{"formula": "monoclinic HgZn4Se5", "sg": "#4", "xc": "r2SCAN+rVV10", "bulk modulus K [GPa]": 64}
{"formula": "rhombohedral CaY3H6", "sg": "#166", "xc": "r2SCANh", "calculated bandgap [eV]": 0.00}
{"formula": "tetragonal NaCdAs", "sg": "#129", "case": "type: half-Heusler", "xc": "derived from the RPA on a second structure type (on r2SCAN's orbitals)", "abs(ΔE_RPA) relative to the half-Heusler phase [meV atom⁻¹]": 29}
{"formula": "tetragonal Mg2TeSe", "sg": "#122", "xc": "r2SCAN+rVV10", "magnetic moment [Bohr magnetons per atom]": 0.00}
{"formula": "Sc2Mn3Co", "sg": "P63/mmc", "xc": "DFT-PBEsol", "bulk modulus K [GPa]": 184}
{"formula": "cubic Cd2Nb2O6F", "sg": "#227", "xc": "DFT-r2SCAN", "mass density [g/cc]": 6.08, "signed distance to the hull of all other phases (positive above) [meV atom⁻¹]": 114, "atomisation energy per atom [eV/atom]": 5.35, "N(E_F) [per eV per atom]": 0.07}
{"formula": "SnSiF", "sg": "P2/c", "xc": "r2SCAN+rVV10", "mass density [g/cc]": 4.46, "signed distance to the hull of all other phases (positive above) [meV atom⁻¹]": 98, "atomisation energy per atom [eV/atom]": 4.38, "N(E_F) [per eV per atom]": 0.19}
{"formula": "monoclinic NaCuMnGeO4", "sg": "#13", "xc": "r2SCAN+U", "mass density [g/cc]": 5.16, "signed distance to the hull of all other phases (positive above) [meV atom⁻¹]": 54}